Simulation summary

According to scalar-relativistic r2SCAN, an isolated pair of neutral Lu and Pb atoms (lowest electronic state found) has a highest occupied orbital energy (1.6 Å apart) of -4.48 eV, a highest occupied orbital energy (1.8 Å apart) of -4.27 eV, a highest occupied orbital energy (2 Å apart) of -4.02 eV, a highest occupied orbital energy (2.2 Å apart) of -4.18 eV, a highest occupied orbital energy (2.4 Å apart) of -3.87 eV and a highest occupied orbital energy (2.6 Å apart) of -3.83 eV.
According to r2SCAN+rVV10 on rescaled r2SCAN geometries, bromine trapped by the zirconium vacancy in ZrN (zirconium mononitride) (Fm-3m) (Br next to 6 N and 4 Zr) (remark: not checked against measurements; the small cell strains the interstitial, raising its energy) has a binding energy of interstitial Br to the vacancy (positive if they attract, without zero-point energy) of 4.73 eV and a binding energy of interstitial Br to the vacancy (positive if they attract, with zero-point energy from r2SCAN) of 4.74 eV.
At the transition-state theory on HSE06-D3(BJ)//r2SCAN+rVV10 with a ωB97M-V cluster correction level, the reaction (O)2Sn(NMe2)2* + H2O → (O)2Sn(NMe2)(OH)* + HNMe2 (co-reactant's ligand exchange; following O-H* + Sn(NMe2)4 → O-Sn(NMe2)3* + HNMe2 and then O-H* + O-Sn(NMe2)3* → (O)2Sn(NMe2)2* + HNMe2; the grafted Sn is bonded to two O of the surface) on SiO₂ (amorphous, OH coverage 4.1 nm⁻²) (1.45 nm² cell) (remark: r2SCAN+rVV10 missed its lab check on barriers; one patch of a glass that a learned potential made; the products lie above the transition state) shows a log10 of the rate of crossing the barrier in s⁻¹ (from the gas at 1 Torr, per free site, 100 °C) of 3.3, a log10 of the rate of crossing the barrier in s⁻¹ (from the gas at 1 Torr, per free site, 200 °C) of 2.9, a log10 of the rate of crossing the barrier in s⁻¹ (from the gas at 1 Torr, per free site, 300 °C) of 2.7, a log10 of the rate of crossing the barrier in s⁻¹ (from the gas at 1 Torr, per free site, 400 °C) of 2.5, a log10 of the rate constant of crossing the barrier in s⁻¹ (from the adsorbed state, 100 °C) of 5.7 and a log10 of the rate constant of crossing the barrier in s⁻¹ (from the adsorbed state, 200 °C) of 7.2.
According to r2SCAN+rVV10, initially clean Rh(100) after adsorption of 0.9 I atoms per nm² (1.15 nm² cell) (remark: its electronic state is in doubt) has a number of broken back bonds in the cell of 0.